Crystal; Case; Method; Result
gaseous AsCl⁻; doublet, anion of: arsenic monochloride; ωB97X-D3(BJ); "zero-point vibrational energy 0.021 eV; ω_e 334 cm⁻¹"
gaseous Re(OMe)⁻; sextet, anion of: methoxorhenium; ωB97X-D3(BJ); "zero-point vibrational energy 1.076 eV; minimum harmonic frequency ω_min 32 cm⁻¹; highest normal-mode frequency (harmonic) 2958 cm⁻¹"